(101) surface of α-cristobalite SiO2 with a single-silanol density of 4.9 nm⁻², N atom (in Br2H2HfN; bonded to 2 H and Hf; accepting an H bond from O) of the adsorbed product of the step O-HfBr3* + NH3 → O-HfBr2(NH2)* + HBr (earlier: HfBr4 binds at O-H and loses Br as HBr), at a coverage of 0.61/nm² | HSE06 ΔSCF on r2SCAN+rVV10 geometries (remark: not checked against measurements; the product may have lower forms) | core-level N 1s binding-energy shift (relative to N bonded to 3 H in gaseous NH3): -1.59 eV
NH2- and NH-covered beta-phase Si3N4(0001) (6.0 and 6.0 per nm², respectively), N atom (in AlCl2H5HfN3; bonded to 2 H and Hf) of the adsorbed product of the step Hf-N-H* + AlCl3 → Hf-N-AlCl2* + HCl (earlier: HfCl4 binds at N-H and loses Cl as HCl, then NH3 replaces the grafted group's Cl with NH2, releasing HCl (three times)), at a coverage of 0.67/nm² | HSE06 ΔSCF on r2SCAN+rVV10 geometries (remark: not checked against measurements; the product may have lower forms) | core-level N 1s binding-energy shift (relative to N bonded to 3 H in gaseous NH3): -4.76 eV
a-HfO2 functionalized with OH at 6.7 groups/nm², N atom (bonded to 2 C and Hf; one of 2 alike) of intact adsorbed Hf(NMe2)4, at a coverage of 0.84/nm² | HSE06 ΔSCF on r2SCAN+rVV10 geometries (remark: not checked against measurements; one small patch, and a learned potential made the glass; at best metastable, as a reacted form is lower; a bond of the surface opens) | core-level N 1s binding-energy shift (relative to N bonded to 2 C and Hf in gaseous Hf(NMe2)4): -0.75 eV